First-principles data

Hf-site In (In_Hf) in hafnium titanium oxide HfTiO4 in #119 (1 in 5) was studied in GGA-PBEsol, where its calculated widest gap near the Fermi level equals 2.320 eV and its calculated gap between filled and empty levels equals 0.000 eV. Experiment gives HfTiO4 (orthorhombic, Pbcn) an optical gap of 3.42 eV (nanostructure, nanocrystalline sputtered film, allowed indirect transition, optical transmission). Neutral interstitial H (H_i) in indium gallium aluminum nitride In2GaAlN4 in #6 (32-atom cell) was studied in GGA-PBE, where its calculated widest gap near the Fermi level equals 0.781 eV and its calculated gap between filled and empty levels equals 0.000 eV.